{"compound": "4H-CSi", "system": "P63mc before relaxation", "method": "PET-OMAD-S (machine-learned potential)", "E − E(R3m) [meV atom⁻¹]": 0.15}